Computed values

HSE06 on r2SCAN geometries predicts that Zn₂SnO₄ (P₄₁₂₂) doped with 1.5×10^21 cm^-3 F on O sites (3.12% substitution) (q = 0 dopants repeated periodically, site bonded to 3 Zn and 1 Sn, r2SCAN lattice constants of the undoped host, site point group 1, spin-orbit omitted) (remark: not checked against measurements; another form is close in energy, and other methods may prefer it) has a number of free electrons donated by each dopant atom of 1.

TASK on r2SCAN geometries predicts that hexagonal InN (P63mc) in which Te substitutes for 1.39% of the N (dopant concentration 4.5×10²⁰ cm⁻³) (periodically repeated neutral dopants, lattice constants fixed at the undoped r2SCAN values, no SOC) (remark: not checked against measurements) has a number of free electrons donated by each dopant atom of 1.

LAK on r2SCAN geometries predicts that rutile GeO₂ (P42/mnm) with Cl/(Cl+O) = 3.12% (2.2×10²¹ cm⁻³) (periodically repeated neutral dopants, lattice constants fixed at the undoped r2SCAN values, no SOC) (remark: not checked against measurements) has a number of free electrons donated by each dopant atom of 1.

TASK on r2SCAN geometries predicts that InGaZnO4 (R3m) with B on 6.25% of the Zn sites (7.7×10²⁰ cm⁻³) (crystal with Ga and Zn in separate layers, periodic array of neutral dopants, at the undoped r2SCAN lattice, site symmetry m, no spin-orbit coupling) (remark: not checked against measurements; another form is close in energy, and other methods may prefer it) has a number of free electrons donated by each dopant atom of 1.

TASK on r2SCAN geometries gives MgZnO2 (Pmc21) with Hf on 3.12% of the Mg sites (6.6×10²⁰ cm⁻³) (ordered alloy, periodic array of neutral dopants, at the undoped r2SCAN lattice, no spin-orbit coupling) (remark: not checked against measurements) a number of free electrons donated by each dopant atom of 2.

r²SCAN predicts that InGaZnO4 (R3m) with Hf on 4% of the Zn sites (4.9×10²⁰ cm⁻³) (crystal with Ga and Zn in separate layers, periodic array of neutral dopants, at the undoped r2SCAN lattice, no spin-orbit coupling) (remark: not checked against measurements) has a number of free electrons donated by each dopant atom of 2.

r2SCAN on r2SCAN+rVV10 geometries gives 2H-MoSe₂ (P63/mmc) substitutionally doped with chlorine to 5.0×10²⁰ cm⁻³ (1.56% of the selenium sites) (3D bulk layered phase, charge-neutral ordered dopants, undoped r2SCAN+rVV10 cell, 3m dopant site, no spin-orbit) (remark: not checked against measurements; another form is close in energy, and other methods may prefer it; one dopant per cell can't show mixed charge states) a number of free electrons donated by each dopant atom of 1.